Computed values

| Formula | Case | Theory | Remark | s-channel spin population in the atom's projector augmented-wave sphere [electrons] | l = 1 projected spin population in the atom's PAW augmentation sphere [electrons] |
|---|---|---|---|---|---|
| InGaZnO4 in a low-density amorphous state at 4.75 g/cm³ | O atom (neighbours Zn at 1.96 Å (which has 4 O), Zn at 2.02 Å (4 O), In at 2.12 Å (3 O), Zn at 2.13 Å (4 O); 3.42 Å from the defect) at an O vacancy (charge +1; the missing O was bonded to 1 In, 1 Ga and 1 Zn; nearest metals In at 1.8 Å, Zn at 2.0 Å, Ga at 2.8 Å, In at 3.6 Å and Zn at 4.0 Å) | LAK on r2SCAN geometries | a learned potential made the glass; this form is never the stable one in HSE06 | 0.007 | 0.099 |